DFT results

1. amorphous InGaZnO4 cooled from the melt at 270 K/ps, O atom (bonded to 1 In, 1 Ga and 1 Zn at 1.82 to 2.11 Å), defect-free, quenched sample 6: HSE06 on r2SCAN geometries (remark: such values missed their lab check; a learned potential made the glass) C_Q(¹⁷O) 5.63 MHz